First-principles data

[harmonic transition-state theory on r2SCAN+rVV10//rev-vdW-DF2] step H2* + Cl* → HCl* + H* on Mo(110) with a preadsorbed Cl coverage of 8.9 nm⁻², slab area 1.12 × 10⁻¹⁴ cm² per cell (remark: the same calculation in rev-vdW-DF2 missed its lab check on clean surfaces' barriers; the barrier may be too high, as the path starts above the reactants' lowest state; the layer rearranges into a higher form than its reference, and a lower one may exist): log10 of the forward rate constant in s⁻¹ (200 °C, per site at unit coverages) = -2.6, log10 of the forward rate constant in s⁻¹ (300 °C, per site at unit coverages) = -0.6, log10 of the forward rate constant in s⁻¹ (400 °C, per site at unit coverages) = 0.8
[harmonic transition-state theory on optB88-vdW//rev-vdW-DF2] the reaction NH2* + O* → NH* + OH* on Ru(10-15) (remark: the same calculation in rev-vdW-DF2 missed its lab check on barriers): log10 of the forward rate constant in s⁻¹ (200 °C, per site at unit coverages) = -2.0, log10 of the forward rate constant in s⁻¹ (300 °C, per site at unit coverages) = 0.5, log10 of the forward rate constant in s⁻¹ (400 °C, per site at unit coverages) = 2.3, log10 of the backward rate constant in s⁻¹ (300 °C, per site at unit coverages) = 3.6
[harmonic transition-state theory on rev-vdW-DF2] reaction of adsorbed cyclo[CCH(O)CH2CH2CCHCH2CH2] with adsorbed O to adsorbed cyclo[CCH(O)CH2CH2CCHCH2CH] and OH on Rh(211) (remark: this method missed its lab check on barriers): log10 of the forward rate constant in s⁻¹ (200 °C, per site at unit coverages) = -2.7, log10 of the forward rate constant in s⁻¹ (300 °C, per site at unit coverages) = 0.1, log10 of the forward rate constant in s⁻¹ (400 °C, per site at unit coverages) = 2.1, log10 of the backward rate constant in s⁻¹ (300 °C, per site at unit coverages) = -5.9
[harmonic transition-state theory on rev-vdW-DF2] O3(ads) → O2(ads) + O(ads) on the Ir(111) surface (remark: this method missed its lab check on barriers; it probably has a faster way to split; no saddle, as the path falls straight to the products): log10 of the forward rate constant in s⁻¹ (200 °C) = 12.6, log10 of the forward rate constant in s⁻¹ (300 °C) = 12.5, log10 of the forward rate constant in s⁻¹ (400 °C) = 12.5, log10 of the backward rate constant in s⁻¹ (300 °C, per site at unit coverages) = -5.8, log10 of the reaction probability per collision from the gas (300 °C) = 0.0